Calculated properties

Bi₆Sb₂AsPO₈Cl₂ (P1, triclinic) / PBE+D3(BJ) (remark: doubtful: it includes the strain energy of another functional's geometry) / ΔH_mix relative to Bi₃SbPO₄Cl (Cm) and Bi₃SbAsO₄Cl (Cm) 0.805 meV per atom